formula	system	theory	remark	result
amorphous HfO₂ with 6.7 OH/nm²	reaction O-H* + HfCp(NMe2)3 → O-Hf(C5H5)(NMe2)2* + HNMe2 (HfCp(NMe2)3 = (cyclopentadienyl)tris(dimethylamido)hafnium) at a full inhibitor layer of benzenethiol (bound by PhSH + OH* → C6H5S* + H2O; 4.2 per nm²), less one molecule per cell,, 1.19 nm² supercell	r²SCAN+rVV10	not checked against measurements; a surface atom is drawn up, over an unknown barrier; one patch of a glass that a learned potential made	energy change of reaction from isolated reactants to adsorbed products -0.84 eV; ΔEr for non-interacting reactants going to non-interacting products -0.33 eV
elemental silicon-I	substitutional Sn atom paired with interstitial Si, N↑ − N↓ equivalent to 1 μB at q = +1 and 0 μB at q = 0, higher-lying local minimum at q = +1	DD-r²SCAN	one charge is never the lowest (negative U); it has rearranged away from the named sites; the pair isn't bound at some charges; such values missed their lab check	ΔE_rel at q = +1, initial geometry q = 0 0.61 eV; ΔE_rel at q = 0, initial geometry q = +1 0.12 eV